O vacancy filled by one H in amorphous In-Ga-Zn oxide, In:Ga:Zn atomic ratio 5:1:3, site average by r2SCAN + transition-state theory (remark: a learned potential made the glass; not checked against measurements; in r2SCAN it would probably ionise first at some sites) => log10 hopping rate [s⁻¹], metal-bound H to OH, lowest-Ea hop, charge state +1, 100 °C -2.3, log10 hopping rate [s⁻¹], metal-bound H to OH, lowest-Ea hop, charge state +1, 250 °C 2.1, log10 hopping rate [s⁻¹], metal-bound H to OH, lowest-Ea hop, charge state +1, 400 °C 4.6